Calculated properties

monoclinic ZrO2 (P21/c), Ti on Zr's site, charge -1, spin 1/2, about C1 symmetry, nucleus: Ti with 7 O at 2.03 to 2.34 Å, part of the defect and with the most spin | r2SCAN on HSE06 geometries | net unpaired spin inside the atomic Voronoi polyhedron 0.870 electrons
amorphous oxide of In and Zn in the atomic ratio 1:2, O atom (bonded to 3 Zn; 3.80 Å from the defect) at interstitial H (charge -1; as a hydroxyl; nearest metals Zn at 2.2 Å, Zn at 2.5 Å, Zn at 2.6 Å, In at 2.8 Å and In at 2.9 Å) | LAK on r2SCAN geometries (remark: such values missed their lab check; a learned potential made the glass; it may ionize in a larger cell; metals trap two of the electrons, and in HSE06 such forms are almost never as stable as charge +1) | ¹⁷O quadrupolar coupling constant C_Q 3.62 MHz
silicon carbodiimide nitride (Aea2), Re dopant on a Si site (Re_Si) | G0W0@r2SCAN + r2SCAN relaxation energies (remark: spin-orbit coupling matters here, and is left out; less sure for a partly filled d or f shell; the carriers may be the host's own; a charge may not be stable; the host's gap may be too narrow; not converged with the cell's size; not checked against measurements) | E(2-/-) - E_VBM 5.11 eV
Cl_O-doped MgZnO₂ (Pmc21) at 3.12% site fraction, 1.3×10²¹ Cl/cm³, ordered alloy, periodic array of neutral dopants, site beside 2 Mg and 2 Zn, at the undoped r2SCAN lattice, site symmetry m, no spin-orbit coupling | HSE06 on r2SCAN geometries (remark: not checked against measurements; another form is close in energy, and other methods may prefer it) | number of conduction electrons per impurity atom 1
non-polar orthorhombic (Pbcn) HfO2 with Se on 1.56% of the anion sites, stress-free, Hf32O63Se cell | r2SCAN meta-GGA (remark: not checked against measurements) | theoretical Eg (counting any defect levels) 4.0 eV
the second transition state in the aqueous cleavage of the Si-Ge bond of Si(OH)3-GeH3 (a cluster model of SiGe) by NH2O⁻, 3 further explicit waters, etchant at 1 mol/L, associative path; at this point: Si-Ge breaks | ωB97M-V/SMD//B3LYP-D4 | WBI(Si–Ge_leaving) 0.34 | central Si atomic charge (IAO) 1.80 e | IAO partial charge of the leaving germanium atom -0.30 e
cuprite (red copper oxide), defect pair of a Zn dopant on a Cu site and the O vacancy (Zn_Cu–V_O), charge -1, atom: Zn with 1 O at 2.01 Å and 2 Cu at 2.44 to 2.58 Å, part of the defect | r2SCAN meta-GGA | ground-state q_Bader(Zn) 0.39 e
P21/c monoclinic phase of ZrO₂ with Tb dopants at 12.5% of cation sites and charge-neutralizing O vacancies at 3.12% of sites, stress-free, one quasi-random Zr28Tb4O62 cell | GGA-PBEsol (remark: not checked against measurements; 4f levels left out) | theoretical Eg (counting any defect levels) 3.5 eV
polar orthorhombic Hf₀.₅Zr₀.₅O₂ (space group Pca2_1) with 6.25% of the cations replaced by Ge and 6.25% by Ce, stress-free, one quasi-random Hf14Zr14Ge2Ce2O64 cell | GGA-PBEsol (remark: not checked against measurements) | one third of the trace of the optical dielectric tensor 5.46
iridium monosilicide (Pnma), vacancy-mediated migration of Rh, starting from Rh on Si's site and a vacancy of Si, whose lowest pair has Rh moved to Ir's site, axes b < a < c | r2SCAN meta-GGA (remark: not checked against measurements; the host rearranges differently round the pair and the lone vacancy) | Eb(solute–vacancy), with Eb > 0 for attraction 0.53 eV
hafnium zirconate (Pc), Pt dopant on a Hf site (Pt_Hf), polar orthorhombic phase, Hf and Zr in alternate (001) planes, charge -1, spin 1/2, about C1 symmetry, nucleus: O with 1 Pt at 2.07 Å, 1 Hf at 2.17 Å and 2 Zr at 2.18 to 2.27 Å, 2.07 Å from the atom with the most spin | r2SCAN on HSE06 geometries | CQ(¹⁷O) -4.09 MHz | net unpaired spin inside the atomic Voronoi polyhedron 0.013 electrons
the transition state in the aqueous oxidation of the Si-Ge bond of Si(GeH3)3-GeH3 (a cluster model of SiGe) by H2SO5, 3 further explicit waters, etchant at 1 mol/L, its parts already together, one-step oxidation; at this point: Si-O forms, Ge-O forms, Si-Ge breaks, O-O breaks and 2 H transfers | ωB97M-V/SMD//B3LYP-D4 (remark: probably too high, as this functional overestimates saddles with a long O-O bond) | WBI(Si–Ge_leaving) 0.78 | central Si atomic charge (IAO) 0.12 e | IAO partial charge of the leaving germanium atom 0.32 e | WBI(Si–O, forming) 0.23